Relaxed structures from a DFT study of these cases:
- solid W(C11H19N2)2(NtBu)O (C11H19N2 has SMILES CC(C)(C)c1cc(C(C)(C)C)[n-]n1); molecular crystal, hypothetical packing copied from the Mo analogue
- gaseous W(C11H19N2)2(NtBu)O (C11H19N2 has SMILES CC(C)(C)c1cc(C(C)(C)C)[n-]n1); hypothetical packing copied from the Mo analogue

They can include metastable forms, forms that only their symmetry keeps from distorting, and reference structures, such as a clean host or a free molecule. Many lattices were held, and may come from another functional.

The crystal (WC26H47N5O), relaxed in rev-vdW-DF2 with the lattice free:
{"group": "P-1", "cell": {"a": 9.565, "b": 12.18, "c": 14.077, "alpha": 64.81, "beta": 73.14, "gamma": 77.12}, "sites": [["C", "2i", 0.0316, 0.7191, 0.0711], ["C", "2i", 0.0383, 0.051, 0.6068], ["C", "2i", 0.0477, 0.3378, 0.9748], ["C", "2i", 0.0807, 0.2347, 0.8465], ["C", "2i", 0.1075, 0.8272, 0.9792], ["C", "2i", 0.1418, 0.633, 0.3913], ["C", "2i", 0.1447, 0.6241, 0.1264], ["C", "2i", 0.1826, 0.6078, 0.4972], ["C", "2i", 0.2028, 0.0617, 0.556], ["C", "2i", 0.233, 0.0835, 0.4384], ["C", "2i", 0.2483, 0.1688, 0.5667], ["C", "2i", 0.2498, 0.4743, 0.5452], ["C", "2i", 0.2788, 0.9919, 0.1517], ["C", "2i", 0.29, 0.9418, 0.6154], ["C", "2i", 0.2927, 0.6295, 0.1177], ["C", "2i", 0.2929, 0.6933, 0.4784], ["C", "2i", 0.3154, 0.0786, 0.273], ["C", "2i", 0.3293, 0.0172, 0.3816], ["C", "2i", 0.3484, 0.5147, 0.1864], ["C", "2i", 0.3897, 0.0446, 0.1771], ["C", "2i", 0.3947, 0.5446, 0.8978], ["C", "2i", 0.4402, 0.4394, 0.7711], ["C", "2i", 0.4403, 0.16, 0.08], ["C", "2i", 0.4765, 0.0511, 0.7994], ["C", "2i", 0.4952, 0.656, 0.702], ["C", "2i", 0.4975, 0.531, 0.7955], ["H", "2i", 0.0057, 0.9713, 0.6045], ["H", "2i", 0.0155, 0.0391, 0.6918], ["H", "2i", 0.0248, 0.8968, 0.9392], ["H", "2i", 0.0259, 0.1934, 0.8128], ["H", "2i", 0.0293, 0.6324, 0.9632], ["H", "2i", 0.0299, 0.867, 0.4356], ["H", "2i", 0.0732, 0.5649, 0.4026], ["H", "2i", 0.0817, 0.7247, 0.3609], ["H", "2i", 0.1007, 0.4172, 0.9111], ["H", "2i", 0.1331, 0.2698, 0.0128], ["H", "2i", 0.1375, 0.3099, 0.7793], ["H", "2i", 0.1641, 0.1649, 0.8857], ["H", "2i", 0.1642, 0.871, 0.0095], ["H", "2i", 0.1704, 0.4114, 0.5638], ["H", "2i", 0.1795, 0.0575, 0.1385], ["H", "2i", 0.1881, 0.2558, 0.5232], ["H", "2i", 0.1881, 0.7978, 0.9182], ["H", "2i", 0.224, 0.1557, 0.6522], ["H", "2i", 0.2419, 0.6279, 0.3296], ["H", "2i", 0.2454, 0.9062, 0.2186], ["H", "2i", 0.2495, 0.7895, 0.4407], ["H", "2i", 0.2562, 0.8639, 0.6107], ["H", "2i", 0.2672, 0.9257, 0.7015], ["H", "2i", 0.2828, 0.5801, 0.8836], ["H", "2i", 0.2834, 0.4563, 0.6194], ["H", "2i", 0.3163, 0.6788, 0.5552], ["H", "2i", 0.3258, 0.4721, 0.7621], ["H", "2i", 0.3285, 0.9722, 0.0786], ["H", "2i", 0.3473, 0.2317, 0.0627], ["H", "2i", 0.3477, 0.4559, 0.4869], ["H", "2i", 0.3537, 0.7072, 0.0667], ["H", "2i", 0.3671, 0.1757, 0.5335], ["H", "2i", 0.3816, 0.6886, 0.6918], ["H", "2i", 0.3893, 0.4567, 0.9678], ["H", "2i", 0.3946, 0.0164, 0.7811], ["H", "2i", 0.3969, 0.6749, 0.4248], ["H", "2i", 0.4011, 0.9347, 0.4146], ["H", "2i", 0.4096, 0.943, 0.5836], ["H", "2i", 0.423, 0.0743, 0.8703], ["H", "2i", 0.4327, 0.6089, 0.9183], ["H", "2i", 0.4345, 0.3491, 0.3737], ["H", "2i", 0.4414, 0.3481, 0.8367], ["H", "2i", 0.4652, 0.2764, 0.2821], ["H", "2i", 0.4782, 0.8033, 0.9032], ["H", "2i", 0.4912, 0.1386, 0.0079], ["H", "2i", 0.4918, 0.8638, 0.269], ["H", "2i", 0.4932, 0.5698, 0.3041], ["N", "2i", 0.0506, 0.6259, 0.5746], ["N", "2i", 0.1143, 0.5105, 0.1978], ["N", "2i", 0.1648, 0.1797, 0.3652], ["N", "2i", 0.2163, 0.1771, 0.2638], ["N", "2i", 0.2381, 0.4443, 0.2348], ["O", "2i", 0.0903, 0.6738, 0.7419], ["W", "2i", 0.0447, 0.3451, 0.3092]]}

A free molecule (26 C, 47 H, 5 N, 1 O and 1 W atoms), relaxed in rev-vdW-DF2:
80
pbc="F F F"
H -1.803 -3.435 2.121
H 4.257 0.792 -0.227
H -2.461 0.551 -4.048
H -3.797 1.716 -4.293
H -3.873 0.538 -2.955
H -4.213 2.432 -1.294
H -4.11 3.66 -2.588
H -3.016 3.744 -1.172
H -1.035 3.809 -2.786
H -2.106 3.631 -4.209
H -0.775 2.466 -3.934
H -2.307 -1.349 -1.964
H -3.55 -2.579 -2.33
H -1.969 -3.074 -1.66
H -5.245 -1.385 -0.867
H -4.855 -0.987 0.83
H -4.045 -0.117 -0.496
H -3.14 -4.307 0.222
H -4.717 -3.811 -0.437
H -4.316 -3.458 1.264
H 2.053 -0.687 2.406
H 2.23 -0.87 4.176
H 1.062 0.301 3.5
H 0.361 -1.898 5.562
H -1.112 -2.515 4.765
H -0.819 -0.758 4.854
H 0.343 -3.981 3.256
H 1.808 -3.342 4.042
H 1.631 -3.247 2.269
H 4.728 2.831 1.041
H 4.435 4.569 0.804
H 4.618 3.499 -0.611
H 2.339 4.366 -1.486
H 2.23 5.416 -0.044
H 0.905 4.287 -0.427
H 1.072 3.269 1.898
H 2.635 2.647 2.495
H 2.391 4.405 2.295
H 4.639 -1.615 -0.258
H 3.934 -3.232 -0.492
H 3.345 -2.183 0.826
H 2.454 -1.205 -3.311
H 3.442 -2.644 -2.924
H 4.11 -1.005 -2.681
H 0.928 -2.476 -0.104
H 1.61 -3.517 -1.388
H 0.607 -2.102 -1.813
O -1.354 2.48 0.937
N -1.683 1.484 -1.656
C -1.57 -2.435 1.767
C 3.181 0.848 -0.358
C -2.212 -1.753 0.736
C -0.555 -1.57 2.257
C 2.375 1.97 -0.135
C 2.32 -0.195 -0.777
N -1.614 -0.533 0.65
N -0.6 -0.423 1.577
N 1.11 1.609 -0.463
N 1.072 0.289 -0.848
C -3.199 1.186 -3.535
C -3.522 3.064 -1.872
C -1.541 3.082 -3.439
C -2.75 -2.298 -1.625
C -4.433 -1.097 -0.181
C -3.904 -3.515 0.244
C 1.507 -0.696 3.363
C -0.333 -1.738 4.721
C 1.089 -3.172 3.224
C 4.207 3.567 0.409
C 1.997 4.414 -0.44
C 2.162 3.417 1.865
C 3.702 -2.192 -0.215
C 3.197 -1.616 -2.61
C 1.37 -2.478 -1.114
C -2.494 2.196 -2.615
C -3.323 -2.166 -0.198
C 0.429 -1.79 3.382
C 2.69 3.338 0.416
C 2.642 -1.617 -1.17
W -0.867 1.187 -0.121
